compound & case & theory & remark & k_iz (Maxwellian, T_e = 2 eV) [m³/s] & k_iz (Maxwellian, T_e = 3 eV) [m³/s] & k_iz (Maxwellian, T_e = 5 eV) [m³/s] & k_iz (Maxwellian, T_e = 10 eV) [m³/s] \\
\hline
gaseous TiF & name: titanium monofluoride & binary-encounter-Bethe (BEB) theory on G0W0 levels//ωB97X-D3(BJ) & not checked against measurements & 8.8e-16 & 4e-15 & 1.6e-14 & 5.6e-14 \\
gaseous SiCpMe3 & name: (cyclopentadienyl)trimethylsilane & binary-encounter-Bethe (BEB) theory on G0W0 levels//ωB97X-D3(BJ) & not checked against measurements & 8.2e-16 & 6e-15 & 3.7e-14 & 1.9e-13 \\
gaseous Nb(O)Et3 & name: triethyloxoniobium & binary-encounter-Bethe (BEB) theory on Hartree-Fock orbitals with an ωB97M-V threshold & not checked against measurements & 6.1e-16 & 4.6e-15 & 2.9e-14 & 1.5e-13 \\
gaseous SiH2(iBu) & name: dihydrido(isobutyl)silicon & binary-encounter-Bethe (BEB) theory on G0W0 levels//ωB97X-D3(BJ) & not checked against measurements & 5.1e-16 & 3.7e-15 & 2.3e-14 & 1.2e-13 \\